bare Pt(111), surface Pt atom (bonded to 9 Pt, and to C of the adsorbate; 0.2 Å above the adsorbate-free surface's top heavy atom; one of 6 alike) beside reacted dicobalt hexacarbonyl tert-butylacetylene (split into C12H9Co2O6 (on Pt) and H (on Pt)), coverage 0.94 per nm² / RPBE ΔSCF on r2SCAN+rVV10 geometries (remark: its lab check passed, but had no case like this; other products may be lower) / Pt 4f7/2 core-level binding energy relative to E_F (calibrated against one experimental peak) 71.51 eV / Pt 4f7/2 core-level shift with respect to the substrate line 0.45 eV